Simulation summary

- hydrogen interstitial (H_i) in amorphous In-W oxide with In:W = 5:1, mean over samples: HISS + transition-state theory with r2SCAN prefactors (remark: a learned potential made the glass; the activation energy is too high, to judge by measurements on In-Ga-Zn oxides) log10 D (cm²/s) at 100 °C, q = +1 -20.2, log10 D (cm²/s) at 200 °C, q = +1 -16.2, log10 D (cm²/s) at 300 °C, q = +1 -13.6, log10 D (cm²/s) at 400 °C, q = +1 -11.7